First-principles data

HfZrO<sub>4</sub> (Pc), sulfur substitutional on oxygen (S<sub>O</sub>), polar orthorhombic phase, Hf and Zr in alternate (001) planes, charge +1, spin 1/2, on the O site with 2 Hf and 1 Zr at a mean 2.11 Å, about C1 symmetry, nucleus: O with 2 Hf at 2.15 to 2.25 Å and 2 Zr at 2.18 to 2.23 Å, 2.88 Å from the atom with the most spin by hybrid DFT (HSE06) (remark: this charge is never the stable one) → ¹⁷O HFC principal value A<sub>ii</sub> (lowest in magnitude) -3.42 MHz, ¹⁷O principal hyperfine coupling constant (middle by magnitude) -3.58 MHz, oxygen-17 hyperfine interaction tensor eigenvalue farthest from zero -13.8 MHz, core contribution to the ¹⁷O Fermi contact term 2.64 MHz
cubic Y<sub>2</sub>O<sub>3</sub> (Ia-3), silicon substitutional on yttrium next to a silicon substitutional on yttrium (Si<sub>Y</sub>–Si<sub>Y</sub>), charge +1, spin 1/2, on the Y site with 6 O at a mean 2.28 Å and the Y site with 6 O at a mean 2.28 Å, about C1 symmetry, nucleus: O with 4 Y at 2.24 to 2.29 Å, 4.23 Å from the atom with the most spin by hybrid DFT (HSE06) (remark: this charge is never the stable one) → ¹⁷O HFC principal value A<sub>ii</sub> (lowest in magnitude) -12.2 MHz, ¹⁷O principal hyperfine coupling constant (middle by magnitude) -12.9 MHz, oxygen-17 hyperfine interaction tensor eigenvalue farthest from zero -22.1 MHz, core contribution to the ¹⁷O Fermi contact term 1.88 MHz
monoclinic Ga<sub>2</sub>O<sub>3</sub>, carbon substitutional on oxygen next to an oxygen vacancy (C<sub>O</sub>–V<sub>O</sub>), charge -1, spin 1/2, on the O site with 3 Ga at a mean 1.91 Å and the O site with 4 Ga at a mean 2.01 Å, about Cs symmetry, nucleus: O with 3 Ga at 1.84 to 1.94 Å, 3.27 Å from the atom with the most spin, mean of 2 alike by hybrid DFT (HSE06) (remark: this charge is never the stable one) → ¹⁷O HFC principal value A<sub>ii</sub> (lowest in magnitude) -9.70 MHz, ¹⁷O principal hyperfine coupling constant (middle by magnitude) -9.80 MHz, oxygen-17 hyperfine interaction tensor eigenvalue farthest from zero -15.8 MHz, core contribution to the ¹⁷O Fermi contact term 1.34 MHz
ferroelectric orthorhombic HfO<sub>2</sub>, scandium substitutional on hafnium next to a silicon substitutional on hafnium (Sc<sub>Hf</sub>–Si<sub>Hf</sub>), charge -2, spin 1/2, about C1 symmetry, nucleus: O with 3 Hf at 2.08 to 2.14 Å, 2.65 Å from the atom with the most spin by hybrid DFT (HSE06) (remark: the electron may be partly the host's own) → ¹⁷O HFC principal value A<sub>ii</sub> (lowest in magnitude) -41.1 MHz, ¹⁷O principal hyperfine coupling constant (middle by magnitude) -41.2 MHz, oxygen-17 hyperfine interaction tensor eigenvalue farthest from zero -55.1 MHz, core contribution to the ¹⁷O Fermi contact term 2.92 MHz
baddeleyite (ZrO<sub>2</sub>), silicon substitutional on zirconium next to a tantalum substitutional on zirconium (Si<sub>Zr</sub>–Ta<sub>Zr</sub>), charge 0, spin 1/2, about C1 symmetry, nucleus: O with 1 Si at 1.66 Å and 2 Zr at 2.14 to 2.20 Å, 1.66 Å from the atom with the most spin by hybrid DFT (HSE06) (remark: this charge is never the stable one) → ¹⁷O HFC principal value A<sub>ii</sub> (lowest in magnitude) -55.2 MHz, ¹⁷O principal hyperfine coupling constant (middle by magnitude) -56.7 MHz, oxygen-17 hyperfine interaction tensor eigenvalue farthest from zero -82.2 MHz, core contribution to the ¹⁷O Fermi contact term 5.53 MHz
A-type La<sub>2</sub>O<sub>3</sub>, tin substitutional on lanthanum (Sn<sub>La</sub>), charge -2, spin 1/2, about C1 symmetry, nucleus: O with 1 Sn at 2.31 Å and 3 La at 2.31 to 2.45 Å, 2.31 Å from the atom with the most spin, mean of 2 alike by hybrid DFT (HSE06) (remark: this charge is never the stable one) → ¹⁷O HFC principal value A<sub>ii</sub> (lowest in magnitude) -10.6 MHz, ¹⁷O principal hyperfine coupling constant (middle by magnitude) -11.6 MHz, oxygen-17 hyperfine interaction tensor eigenvalue farthest from zero -40.1 MHz, core contribution to the ¹⁷O Fermi contact term 7.68 MHz
MgO, scandium substitutional on magnesium next to a scandium substitutional on magnesium (Sc<sub>Mg</sub>–Sc<sub>Mg</sub>), charge 0, spin 1, about D2h symmetry, nucleus: O with 4 Mg at 2.00 to 2.15 Å and 2 Sc at 2.17 Å, 2.17 Å from the atom with the most spin, mean of 2 alike by hybrid DFT (HSE06) → ¹⁷O HFC principal value A<sub>ii</sub> (lowest in magnitude) 1.68 MHz, ¹⁷O principal hyperfine coupling constant (middle by magnitude) -2.24 MHz, oxygen-17 hyperfine interaction tensor eigenvalue farthest from zero 5.90 MHz, core contribution to the ¹⁷O Fermi contact term 1.29 MHz
α-Al<sub>2</sub>O<sub>3</sub> (R-3c), chlorine substitutional on oxygen next to a silicon substitutional on aluminum (Cl<sub>O</sub>–Si<sub>Al</sub>), charge -1, spin 1/2, about C1 symmetry, nucleus: O with 4 Al at 1.87 to 1.98 Å, 2.72 Å from the atom with the most spin by hybrid DFT (HSE06) → ¹⁷O HFC principal value A<sub>ii</sub> (lowest in magnitude) -20.4 MHz, ¹⁷O principal hyperfine coupling constant (middle by magnitude) -20.5 MHz, oxygen-17 hyperfine interaction tensor eigenvalue farthest from zero -29.4 MHz, core contribution to the ¹⁷O Fermi contact term 1.97 MHz